Computed values

polar Pca2₁ HfO2 with anion-site C at 1.56% and charge-compensating O vacancies at 1.56% of the O sites (at zero stress, Hf32CO62 supercell without domain walls, tensor axes: 1 long axis, 3 along P (P = 0 in fluorite)) was studied in HSE06 (remark: not checked against measurements), where its elastic constant C44 equals 91 GPa, its elastic constant C55 equals 81 GPa and its elastic constant C66 equals 118 GPa.

HfO2, tetragonal, S.G. P42/nmc, cation sites 3.12% Ca and 6.25% Nb (zero pressure, one Hf29Nb2CaO64 SQS) was studied in HSE06 on r²SCAN+rVV10 geometries (remark: not checked against measurements; the tetragonal cell is distorted, and is tetragonal only on average), where its highest filled level relative to the polar Pca21 phase's (aligned at the anions) equals -0.07 eV and its lowest empty level relative to the polar Pca21 phase's (aligned at the anions) equals 0.18 eV.

the transition state for diffusion of F into the Ni-terminated δ-Ni2Si(100) surface (axes b < a < c, the most weakly bound atom of an adsorbed layer of 5.7 F atoms/nm² (3 per cell), with the others left on the surface, between its most stable site on the surface and that up to 2.15 Å deep) was studied in rev-vdW-DF2 (remark: the saddle leads to a state with another adatom moved), where its largest displacement of a host atom (in the cell, from all its F atoms together) equals 1.43 Å and its strain energy of the host lattice (in the cell, from all its F atoms together) equals 1.50 eV.

Si(111)(2×2) + 7.8 Br/nm², adsorbed on the bare adatom–rest-atom surface (A = 1.53 nm² per surface cell) was studied in r²SCAN+rVV10 (remark: a rebuilt layer, which a real surface needn't reach; from a provisional projection), where its mean Br-Si ICOHP (added Br bonded to 1 Si) equals -6.41 eV and its mean Br-Si bond order ICOBI (added Br bonded to 1 Si) equals 0.93.